DFT results

- Ti-Ag compound Ti<sub>2</sub>Ag (I4/mmm), (1 0 1) surface plane, 8.4 Å film: DFT-HSE06 DOS within ~0.2 eV of E<sub>F</sub> 0.657 states/eV per atom
- Sr2Pt2Pd2P3 (I-4m2), (100) surface, 8.3 Å film: DFT (LDA) (remark: doubtful: it includes the strain energy of another functional's geometry) surface formation energy 1.54 J/m²
- La-Cu-Al-Sn compound La<sub>2</sub>Cu<sub>4</sub>AlSn<sub>3</sub> (P-4m2), neutral Cu vacancy defect (site 2 of 3), 30-atom cell: optB88-vdW DOS within ~0.4 eV of E<sub>F</sub> 0.448 states/eV per atom
- MgNiSi (P4/nmm), Al substituting for Ni, 1 in 8: MS-PBEl (remark: doubtful: it includes the strain energy of another functional's geometry) ΔE<sub>sub</sub> 0.79 eV
- MoNbS<sub>2</sub>Se<sub>2</sub> (Pm), Se-site As (site 4 of 4), 1 in 8: r2SCAN+D3(BJ) ΔE<sub>sub</sub> 1.76 eV
- Nb4NiPdS8 (P-1): DFT-HSE06 (remark: doubtful: it includes the strain energy of another functional's geometry) alloy formation enthalpy from the C2/m parent compounds Nb<sub>2</sub>PdS<sub>4</sub> and Nb<sub>2</sub>NiS<sub>4</sub> 6.926 meV atom⁻¹
- AcNaPo<sub>2</sub>(10-10) surface (R-3m), 8.3 Å film: DFT-PBEsol electron affinity χ 3.26 eV
- HfTaS2Se2 (Cm, no. 8): HSE06+D3(BJ) DOS within ~0.4 eV of E<sub>F</sub> 0.240 states/eV per atom
- MgCd2HgTe4 (P3m1), neutral Te vacancy (next to 1 Hg and 3 Mg), 32-atom cell, from the pure elements: DFT-HSE06 (remark: doubtful: it includes the strain energy of another functional's geometry) formation energy E<sub>f</sub> 2.48 eV
- KUO3 (Pm-3m), Mo substituting for U, 1 in 7: DFT-HSE06 (remark: doubtful: it includes the strain energy of another functional's geometry) ΔE<sub>sub</sub> 7.54 eV
- RuAsSe(1 1 0) surface (P2<sub>1</sub>/c), 8.2 Å film: DFT-HSE06 (remark: doubtful: it includes the strain energy of another functional's geometry) surface formation energy 1.32 J/m²
- scandium iridium rhodium boride Sc<sub>2</sub>Ir<sub>3</sub>Rh<sub>3</sub>B<sub>4</sub> (P2/m), Rh-site Pt (site 1 of 3), 1 in 6: DFT-HSE06 DOS within ~0.4 eV of E<sub>F</sub> 0.237 states/eV per atom
- hafnium tantalum germanide HfTaGe (I4/mmm), Ge-site Si, 1 in 10: DFT-HSE06 ΔE<sub>sub</sub> -0.22 eV
- Fe-Ni compound Fe<sub>2</sub>Ni<sub>5</sub> (C2/c), (0 0 1) surface plane, 12.7 Å film: DFT-PBEsol surface formation energy 2.80 J/m²
- HfCu8In3 (Cm), Ag substituting for In (next to 12 Cu, 3 Hf and 1 In), 1 in 9: DFT-PBEsol ΔE<sub>sub</sub> -0.20 eV
- Hg2Zn3Te5 (Cm), (010) surface, 6.6 Å film: DFT-PBEsol IP 5.09 eV
- AcFBrI, neutral I-on-Br antisite in a sheet, 36-atom cell, from the pure elements: DFT-PBEsol formation energy E<sub>f</sub> 0.54 eV
- Sc-Ti-Ni-Pd compound ScTiNi<sub>2</sub>Pd<sub>4</sub> (P-4m2): DFT-r2SCAN cell volume per atom 14.2 A^3/atom
- Mo<sub>8</sub>CP<sub>3</sub> (P422): DFT-HSE06 formation energy -0.15 eV per atom
- Sr-Rh-Ga compound Sr<sub>2</sub>RhGa (R3m), (11-20) surface plane, 4.3 Å film: vdW-DF-cx vacuum work function 1.84 eV
- MgHg4SeTe4 (Imm2), neutral Se-on-Hg antisite (site 1 of 4), 30-atom cell: DFT-r2SCAN mean radial shift ⟨Δr⟩ of the defect's first neighbours (negative if inward) 0.019 angstrom, displacement d<sub>max</sub> of the most displaced host atom 0.639 angstrom
- Al<sub>2</sub>O<sub>3</sub> (aluminium oxide) (C2/c), (1 1 0) surface plane, 9.3 Å film: DFT-HSE06 IP 8.88 eV
- LiPbBr3 (P21/m), Zn substituting for Li, 1 in 6: DFT-HSE06 (remark: doubtful: it includes the strain energy of another functional's geometry) ΔE<sub>sub</sub> 3.41 eV
- copper silver oxide CuAg<sub>2</sub>O (C2/m): r2SCAN+D4 DOS within ~0.4 eV of E<sub>F</sub> 0.275 states/eV per atom